First-principles data

1. c-Si, Nᵢ center, neutral charge state, 1 unpaired electron, defect concentration 1 × 10²⁰ cm⁻³: HSE06 (partly with r²SCAN force constants) + T-matrix and Boltzmann transport (remark: the same calculation in r2SCAN missed its lab check; leaves out scattering by the defect's spin or reorientation; from a small supercell, whose images affect the defect strongly) average rate of phonon scattering by defects at 1 THz 0.056 ns⁻¹, average rate of phonon scattering by defects at 1.5 THz 0.32 ns⁻¹, average rate of phonon scattering by defects at 2 THz 1.3 ns⁻¹, average rate of phonon scattering by defects at 3 THz 40 ns⁻¹, average rate of phonon scattering by defects at 4 THz 110 ns⁻¹, average rate of phonon scattering by defects at 6 THz 95 ns⁻¹
2. zinc-blende GeSi (F-43m), Hf on Si's site, ordered model, neutral, 1e20 defects/cm³: HSE06 (partly with r²SCAN force constants) + T-matrix and Boltzmann transport (remark: the same calculation in r2SCAN missed its lab check; from a small supercell, whose images affect the defect strongly; the real, disordered material conducts heat much less well) average rate of phonon scattering by defects at 0.5 THz 0.11 ns⁻¹, average rate of phonon scattering by defects at 1 THz 2.9 ns⁻¹, average rate of phonon scattering by defects at 1.5 THz 160 ns⁻¹, average rate of phonon scattering by defects at 2 THz 110 ns⁻¹, average rate of phonon scattering by defects at 3 THz 150 ns⁻¹, average rate of phonon scattering by defects at 4 THz 94 ns⁻¹
3. cubic BAs (F4̄3m), Mo_B center, q = +1, S = 2/2, without phonon–carrier scattering, n_def = 1×10²⁰ cm⁻³: HSE06 (partly with r²SCAN force constants) + T-matrix and Boltzmann transport (remark: the same calculation in r2SCAN missed its lab check on dopants that give free carriers; leaves out scattering by the defect's spin or reorientation; from a small supercell, whose images affect the defect strongly) average rate of phonon scattering by defects at 1.5 THz 1.9 ns⁻¹, average rate of phonon scattering by defects at 2 THz 20 ns⁻¹, average rate of phonon scattering by defects at 3 THz 67 ns⁻¹, average rate of phonon scattering by defects at 4 THz 100 ns⁻¹, average rate of phonon scattering by defects at 6 THz 86 ns⁻¹, average rate of phonon scattering by defects at 8 THz 52 ns⁻¹
4. alpha-Al2O3 (R-3c), Zr on Al's site, charge +1, no free-carrier scattering, 1e20 defects/cm³: HSE06 (partly with r²SCAN force constants) + T-matrix and Boltzmann transport (remark: the same calculation in r2SCAN missed its lab check on dopants that give free carriers; the defect's scattering is probably a little low) average rate of phonon scattering by defects at 2 THz 1.2 ns⁻¹, average rate of phonon scattering by defects at 3 THz 11 ns⁻¹, average rate of phonon scattering by defects at 4 THz 180 ns⁻¹, average rate of phonon scattering by defects at 6 THz 130 ns⁻¹, average rate of phonon scattering by defects at 8 THz 110 ns⁻¹, average rate of phonon scattering by defects at 12 THz 140 ns⁻¹
5. ZB GaAs, Cl_As center, 1×10²⁰ cm⁻³ neutral defects, Cl displaced from the lattice site after relaxation: r²SCAN + T-matrix and Boltzmann transport (remark: this method missed its lab check; rough, as an atom is too loosely held to be harmonic) average rate of phonon scattering by defects at 0.5 THz 1.1 ns⁻¹, average rate of phonon scattering by defects at 1 THz 120 ns⁻¹, average rate of phonon scattering by defects at 1.5 THz 77 ns⁻¹, average rate of phonon scattering by defects at 2 THz 92 ns⁻¹, average rate of phonon scattering by defects at 3 THz 89 ns⁻¹, average rate of phonon scattering by defects at 4 THz 170 ns⁻¹
6. cubic C (Fd3̄m), Ba_C center, neutral defects at 1e20 cm⁻³: PBEsol (partly with r²SCAN force constants) + T-matrix and Boltzmann transport (remark: the same calculation in r2SCAN missed its lab check; from a small supercell, whose images affect the defect strongly) average rate of phonon scattering by defects at 4 THz 26 ns⁻¹, average rate of phonon scattering by defects at 6 THz 380 ns⁻¹, average rate of phonon scattering by defects at 8 THz 150 ns⁻¹, average rate of phonon scattering by defects at 12 THz 72 ns⁻¹, average rate of phonon scattering by defects at 16 THz 160 ns⁻¹, average rate of phonon scattering by defects at 24 THz 190 ns⁻¹
7. 3C-SiC (F4̄3m), Ni_C center, neutral defects at 1e20 cm⁻³: r²SCAN + T-matrix and Boltzmann transport (remark: this method missed its lab check) average rate of phonon scattering by defects at 2 THz 6.7 ns⁻¹, average rate of phonon scattering by defects at 3 THz 210 ns⁻¹, average rate of phonon scattering by defects at 4 THz 380 ns⁻¹, average rate of phonon scattering by defects at 6 THz 210 ns⁻¹, average rate of phonon scattering by defects at 8 THz 170 ns⁻¹, average rate of phonon scattering by defects at 12 THz 150 ns⁻¹
8. zinc blende GaP, Al_Ga center, neutral defects at 1e20 cm⁻³: r²SCAN + T-matrix and Boltzmann transport (remark: this method missed its lab check) average rate of phonon scattering by defects at 0.5 THz 0.0034 ns⁻¹, average rate of phonon scattering by defects at 1 THz 0.058 ns⁻¹, average rate of phonon scattering by defects at 1.5 THz 0.32 ns⁻¹, average rate of phonon scattering by defects at 2 THz 1.2 ns⁻¹, average rate of phonon scattering by defects at 3 THz 13 ns⁻¹
9. ZnInGaO4 (R3m), Ti on In's site, ordered model, charge +1, no free-carrier scattering, 1e20 defects/cm³: HSE06 (partly with r²SCAN force constants) + T-matrix and Boltzmann transport (remark: the same calculation in r2SCAN missed its lab check on dopants that give free carriers; the defect's scattering is probably a little low; the change in the bonds probably reaches beyond the atoms calculated; the real, disordered material conducts heat much less well) average rate of phonon scattering by defects at 0.5 THz 0.0098 ns⁻¹, average rate of phonon scattering by defects at 1 THz 0.14 ns⁻¹, average rate of phonon scattering by defects at 1.5 THz 0.79 ns⁻¹, average rate of phonon scattering by defects at 2 THz 2.8 ns⁻¹, average rate of phonon scattering by defects at 3 THz 54 ns⁻¹, average rate of phonon scattering by defects at 4 THz 50 ns⁻¹
10. beta-Si3N4 (P63/m), Pt on Si's site, charge -4, Pt relaxed off the site, no free-carrier scattering, 1e20 defects/cm³: PBEsol (partly with r²SCAN force constants) + T-matrix and Boltzmann transport (remark: the same calculation in r2SCAN missed its lab check on dopants that give free carriers; the defect's scattering is probably a little low; this method makes the pure crystal's conductivity far too high) average rate of phonon scattering by defects at 2 THz 96 ns⁻¹, average rate of phonon scattering by defects at 3 THz 350 ns⁻¹, average rate of phonon scattering by defects at 4 THz 310 ns⁻¹, average rate of phonon scattering by defects at 6 THz 200 ns⁻¹, average rate of phonon scattering by defects at 8 THz 240 ns⁻¹, average rate of phonon scattering by defects at 12 THz 240 ns⁻¹
11. monoclinic HfO₂ (P2₁/c), W_Hf center, q = +2, defect density 1×10²⁰ cm⁻³, without phonon-carrier scattering: HSE06 (partly with r²SCAN force constants) + T-matrix and Boltzmann transport (remark: the same calculation in r2SCAN missed its lab check on dopants that give free carriers; the defect's scattering is probably a little low; the change in the bonds probably reaches beyond the atoms calculated; the host's anharmonic force constants fit less well than usual) average rate of phonon scattering by defects at 1.5 THz 0.92 ns⁻¹, average rate of phonon scattering by defects at 2 THz 3.8 ns⁻¹, average rate of phonon scattering by defects at 3 THz 27 ns⁻¹, average rate of phonon scattering by defects at 4 THz 40 ns⁻¹, average rate of phonon scattering by defects at 6 THz 59 ns⁻¹, average rate of phonon scattering by defects at 8 THz 79 ns⁻¹
12. zinc blende BP, As_B center, neutral defects at 1e20 cm⁻³: r²SCAN + T-matrix and Boltzmann transport (remark: this method missed its lab check; rough, as its electronic state depends on the k-points) average rate of phonon scattering by defects at 1.5 THz 0.46 ns⁻¹, average rate of phonon scattering by defects at 2 THz 2.0 ns⁻¹, average rate of phonon scattering by defects at 3 THz 72 ns⁻¹, average rate of phonon scattering by defects at 4 THz 270 ns⁻¹, average rate of phonon scattering by defects at 6 THz 80 ns⁻¹, average rate of phonon scattering by defects at 8 THz 120 ns⁻¹